* LaYRhCu, film with its surfaces parallel to the (110) planes, film thickness ~10 Å: PBEsol+U (remark: doubtful) density of states within about 0.2 eV of the Fermi level 0.874 states/eV per atom
* CaIr2Zn4 (I4/mmm), (101) surface, 8.2 Å film: DFT-PBEsol density of states within about 0.2 eV of the Fermi level 0.608 states/eV per atom
* LaRhPdSbAs (P4/nmm), (100) face, 4.5 Å thick film: r2SCAN+SOC density of states within about 0.2 eV of the Fermi level 0.479 states/eV per atom
* BaAg2Zn2 (I4/mmm), (100) surface, 9.4 Å film: WC density of states within about 0.2 eV of the Fermi level 0.418 states/eV per atom
* Ta5Pd (P4/mmm): HISS+SOC density of states within about 0.2 eV of the Fermi level 0.742 states/eV per atom
* NiAuSn$_4$ (P2$_1$/c), (001) face, 13.2 Å thick film: MS0 (remark: doubtful) density of states within about 0.2 eV of the Fermi level 0.535 states/eV per atom
* MgHfBi, (100) film, about 11 Å thick ({110} on the underlying tetragonal axes), with Cd for the outermost Mg: hybrid DFT (HSE06) density of states within about 0.2 eV of the Fermi level 0.320 states/eV per atom
* LaSn (Cmcm), (001) face, 13.2 Å thick film: DFT (r2SCAN) density of states within about 0.2 eV of the Fermi level 0.691 states/eV per atom
* Fe$_4$ZnGa (C2/m), (100) face, 14.0 Å thick film: HISS density of states within about 0.2 eV of the Fermi level 0.209 states/eV per atom, spin polarisation near the Fermi level 7.47 %, largest spin moment on one atom 2.983 μB
* Ti3S (Cmcm): DFT-PBEsol density of states within about 0.2 eV of the Fermi level 0.752 states/eV per atom, shear modulus (Hill average) 75.74 GPa, Young's modulus (Hill average) 195.1 GPa, Poisson's ratio (Hill average) 0.288, longitudinal speed of sound in a polycrystal 7.121 km/s, transverse speed of sound in a polycrystal 3.888 km/s
* Zr$_2$ZnC (Cmcm), (001) face, 4.5 Å thick film: BEEF-vdW density of states within about 0.2 eV of the Fermi level 0.766 states/eV per atom
* Au$_6$CuIn$_2$ (P4$_2$/mnm), (100) face, 8.8 Å thick film: AM05 density of states within about 0.2 eV of the Fermi level 0.348 states/eV per atom
* CaAuIn$_2$ (Cmcm), (110) face, 8.4 Å thick film: HISS+SOC density of states within about 0.2 eV of the Fermi level 0.338 states/eV per atom
* Ag8Ga (I4/mmm), (110) surface, 12.1 Å film: DFT (LDA) density of states within about 0.2 eV of the Fermi level 0.308 states/eV per atom
* MoCo$_2$Al (Fm$\bar{3}$m): hybrid DFT (HSE06) density of states within about 0.2 eV of the Fermi level 0.322 states/eV per atom, spin polarisation near the Fermi level 96.74 %, largest spin moment on one atom 1.535 μB
* La8AgSn2 (C2/m), (100) surface, 9.4 Å film: hybrid DFT (HSE06) density of states within about 0.2 eV of the Fermi level 0.584 states/eV per atom
* Pd$_5$SnSe$_2$ (I4/mmm), atomically thin sheet, layer number N = 1: HSE06+D3(BJ) (remark: doubtful) density of states within about 0.2 eV of the Fermi level 0.353 states/eV per atom
* CaMg$_2$Cu$_4$ (I4/mmm), (100) face, 16.4 Å thick film: DFT (r2SCAN) density of states within about 0.2 eV of the Fermi level 0.371 states/eV per atom
* CrRh3 (Pm-3m), (111) surface, 6.5 Å film: DFT-PBEsol density of states within about 0.2 eV of the Fermi level 1.337 states/eV per atom, spin polarisation near the Fermi level 13.19 %, largest spin moment on one atom 2.446 μB
* Mn$_5$ZnGa$_2$ (I4/mmm), (100) face, 9.4 Å thick film: DFT-PBEsol (remark: doubtful) density of states within about 0.2 eV of the Fermi level 0.833 states/eV per atom, spin polarisation near the Fermi level -21.62 %, largest spin moment on one atom 3.032 μB
* V$_4$Cr$_2$Mn$_3$ (P$\bar{3}$m1), (11$\bar{2}$0) face, 8.0 Å thick film: HSEsol density of states within about 0.2 eV of the Fermi level 0.553 states/eV per atom
* Ti3Mo2, (0001) film, about 9 Å thick ({111} on the underlying cubic axes), with Nb for the outermost Ti: DFT (LDA) density of states within about 0.2 eV of the Fermi level 1.292 states/eV per atom
* CaPd$_4$In$_2$ (P4$_2$/mnm), (100) face, 3.9 Å thick film: r2SCAN+rVV10 (remark: doubtful) density of states within about 0.2 eV of the Fermi level 0.414 states/eV per atom
* RhCo (P4/mmm), (110) face, 9.2 Å thick film: DFT (r2SCAN) density of states within about 0.2 eV of the Fermi level 0.884 states/eV per atom, spin polarisation near the Fermi level -59.09 %, largest spin moment on one atom 2.282 μB
* LaPt$_2$Ge (Pnma), (100) face, 7.6 Å thick film: r2SCAN+SOC density of states within about 0.2 eV of the Fermi level 0.573 states/eV per atom
* BaPtNiAl$_5$ (Imm2), (100) face, 10.3 Å thick film: SOGGA density of states within about 0.2 eV of the Fermi level 0.561 states/eV per atom
* TiTa2WN4 (P3m1): r2SCAN+D3(BJ)+SOC density of states within about 0.2 eV of the Fermi level 0.246 states/eV per atom
* IrO2 (P42/mnm): DFT-PBEsol density of states within about 0.2 eV of the Fermi level 0.474 states/eV per atom
* Ir$_2$Co (C2/m), (100) face, 4.7 Å thick film: r2SCAN+rVV10 density of states within about 0.2 eV of the Fermi level 0.967 states/eV per atom, spin polarisation near the Fermi level -20.32 %, largest spin moment on one atom 2.045 μB
* platinum monosilicide, film with its surfaces parallel to the (110) planes, film thickness ~8 Å: hybrid DFT (HSE06) density of states within about 0.2 eV of the Fermi level 0.223 states/eV per atom
* SrNiCuSi (R3m), (11$\bar{2}$0) face, 8.1 Å thick film: optPBE-vdW density of states within about 0.2 eV of the Fermi level 0.626 states/eV per atom
* SrGaSi (P$\bar{6}$m2), (11$\bar{2}$0) face, 4.2 Å thick film: hybrid DFT (HSE06) (remark: doubtful) density of states within about 0.2 eV of the Fermi level 0.814 states/eV per atom